Boltzmann equation in PBEsol predicts that monoclinic Sc<sub>2</sub>GeTe<sub>4</sub> in #12 (temperature: 300) has a directionally averaged lattice thermal conductivity κ<sub>l</sub> at 300 K from the phonon BTE with PBEsol force constants of 1.63 W/(m·K), a smallest principal value of the PBEsol BTE lattice thermal conductivity tensor at 300 K of 1.37 W/(m·K), a max/min anisotropy ratio of κ<sub>lat</sub> at 300 K from Boltzmann transport calculations using the PBEsol functional of 1.52, a mean relative phonon linewidth at 300 K (BTE, PBEsol) of 2.90 % and a coherence fraction κ<sub>C</sub>/κ<sub>L</sub> at 300 K (PBEsol, BTE) of 9.00 %.

r²SCAN predicts that the (0 1 3) surface of orthorhombic Nb<sub>5</sub>GaC<sub>2</sub> in #71 (remark: perhaps lowered by a distortion) has a surface energy per unit area of 2.11 J/m².